At the r2SCAN level, niobium carbide (Nb<sub>3</sub>C<sub>2</sub>) (Immm, #71) shows a surface energy γ of the lowest-energy face in its most stable termination at the carbon-rich limit of 2.19 J m-2 and a Φ (lowest-energy face, lowest-energy termination, C-rich limit) of 4.02 eV. At the r2SCAN level, TiMo<sub>2</sub>AlC<sub>2</sub> MAX phase shows a surface energy γ of the lowest-energy face in its most stable termination at the carbon-rich limit of 2.01 J m-2 and a Φ (lowest-energy face, lowest-energy termination, C-rich limit) of 4.10 eV. At the r2SCAN level, LaB<sub>2</sub>C (R-3m, #166) shows a surface energy γ of the lowest-energy face in its most stable termination at the carbon-rich limit of 0.57 J m-2 and a Φ (lowest-energy face, lowest-energy termination, C-rich limit) of 3.28 eV. According to r2SCAN, B1 zirconium monocarbide has a surface energy γ of the lowest-energy face in its most stable termination at the carbon-rich limit of 1.71 J m-2 and a Φ (lowest-energy face, lowest-energy termination, C-rich limit) of 4.04 eV.